alpha-Al₂O₃ (space group R-3c, no. 167), Ga–La defect pair (Ga_Al–La_Al), in its lowest form at each charge
functional: DD-r²SCAN
remark: not checked against measurements
lowest principal value of the elastic dipole (positive if it expands the crystal) (charge 0): 23.4 eV
middle principal value of the elastic dipole (positive if it expands the crystal) (charge 0): 42.4 eV
highest principal value of the elastic dipole (positive if it expands the crystal) (charge 0): 42.9 eV